compound & space group & system & functional & result \\
\hline
LaPtAu3 & Imm2 & - & PBEsol & S-wave velocity of the polycrystalline material 1.117 km s⁻¹; Θ$_{D}$ (elastic) 138.3 K \\
F8 Si1 Zn2(001) surface & C2/m, monoclinic & 8.5 Å film & r2SCAN & E$_{surf}$ 0.24 J/m2 \\